crystal & space group & functional & result \\
\hline
CdZn₄O₅ & R3m & DFT-PBEsol & D_calc 5.970 g/cm^3; ⟨dNN⟩ 1.982 Å; unit-cell edge length a 3.272 Å; c-axis length 40.86 Å; average nearest-neighbor distance at the 4-coordinate Cd site 2.162 Å \\
ScB₅As₆ & Amm2 & rev-vdW-DF2 & D_calc 4.716 g/cm^3; ⟨dNN⟩ 2.045 Å; unit-cell edge length a 5.114 Å; cell parameter along the b axis 3.421 Å; c-axis length 22.08 Å; average nearest-neighbor distance at the 3-coordinate Sc site 2.628 Å \\